Calculated properties

r2SCAN+rVV10 with HSE06 band edges gives a SrF2(110) [Fm-3m]/Ba2NF(10-14) [R-3m] stack, lattice match 3 a valence offset (film less substrate) of -5.86 eV and a conduction offset (film less substrate) of 1.37 eV.
r2SCAN+rVV10 with HSE06 band edges predicts that Cmce BaB2Se6(001) on P63/mmc MoTe2(0001) has a valence offset (film less substrate) of -0.923 eV and a conduction offset (film less substrate) of 0.459 eV.
r2SCAN+rVV10 with HSE06 band edges gives a CaTiO3(100) [Pnma]/TiO2(100) [P4_2/mnm] stack a valence offset (film less substrate) of -0.830 eV and a conduction offset (film less substrate) of -0.278 eV.
r2SCAN+rVV10 with HSE06 band edges gives a MgCl2(0001) [P-3m1]/ZnSiN2(100) [Pna2_1] stack a valence offset (film less substrate) of -2.04 eV and a conduction offset (film less substrate) of 0.0851 eV.
r2SCAN+rVV10 with HSE06 band edges gives Pnma YF3(010) on Fm-3m LiBr(110) a valence offset (film less substrate) of -3.48 eV and a conduction offset (film less substrate) of 0.698 eV.
r2SCAN+rVV10 with HSE06 band edges gives a SnO2(100) [P4_2/mnm]/SiC2N4(100) [Pn-3m] stack, lattice match 4 a valence offset (film less substrate) of -1.12 eV and a conduction offset (film less substrate) of -3.83 eV.
r2SCAN+rVV10 with HSE06 band edges gives a KF(100) [Fm-3m]/Rb2S3(010) [Cmc2_1] stack a valence offset (film less substrate) of -4.56 eV and a conduction offset (film less substrate) of 1.44 eV.
r2SCAN+rVV10 with HSE06 band edges predicts that a ZnSe(110) [F-43m]/SrTiO3(110) [Pm-3m] stack has a valence offset (film less substrate) of 2.57 eV and a conduction offset (film less substrate) of 1.58 eV.
r2SCAN+rVV10 with HSE06 band edges predicts that a SrO(100) [Fm-3m]/HfO2(111) [Fm-3m] stack has a valence offset (film less substrate) of 2.72 eV and a conduction offset (film less substrate) of 2.06 eV.
r2SCAN+rVV10 with HSE06 band edges predicts that a ZnO(10-10) [P6_3mc]/ZnPdF6(01-12) [R-3] stack has a valence offset (film less substrate) of 2.44 eV and a conduction offset (film less substrate) of 1.06 eV.
r2SCAN+rVV10 with HSE06 band edges predicts that a MgCl2(0001) [P-3m1]/AuI(001) [P4_2/ncm] stack has a valence offset (film less substrate) of -3.78 eV and a conduction offset (film less substrate) of 1.12 eV.
r2SCAN+rVV10 with HSE06 band edges gives a SrCl2(111) [Fm-3m]/ScCl3(0001) [R-3] stack a valence offset (film less substrate) of 0.653 eV and a conduction offset (film less substrate) of 2.15 eV.
r2SCAN+rVV10 with HSE06 band edges gives a ZrO2(100) [P4_2/nmc]/Ba3W2O9(01-12) [R-3c] stack a valence offset (film less substrate) of 0.245 eV and a conduction offset (film less substrate) of 1.01 eV.
r2SCAN+rVV10 with HSE06 band edges predicts that a Cu3PSe4(010) [Pmn2_1]/Cu2ZnSiS4(010) [Pmn2_1] stack has a valence offset (film less substrate) of 0.775 eV and a conduction offset (film less substrate) of -0.853 eV.
r2SCAN+rVV10 with HSE06 band edges predicts that a ZnS(110) [F-43m]/La2Hf2O7(110) [Fd-3m] stack has a valence offset (film less substrate) of 1.39 eV and a conduction offset (film less substrate) of -1.11 eV.
r2SCAN+rVV10 with HSE06 band edges predicts that a SrF2(110) [Fm-3m]/Sb2Se3(100) [Pnma] stack has a valence offset (film less substrate) of -3.77 eV and a conduction offset (film less substrate) of 3.96 eV.